Calculated properties

formula, case, method, remark, quadrupole coupling C_Q of ¹⁷O [MHz], field-gradient asymmetry η
"amorphous multicomponent oxide with In, Ga and Zn cations in a mole ratio of 4:2:3", "O atom (bonded to 1 In and 2 Zn; 2.61 Å from the defect) at interstitial H (charge -1; as H on metal; nearest metals Zn at 1.7 Å, In at 2.0 Å, Zn at 2.4 Å, Ga at 3.2 Å and In at 3.2 Å)", r²SCAN, such values missed their lab check; a learned potential made the glass; usually not the lowest form at this charge, 4.00, 0.23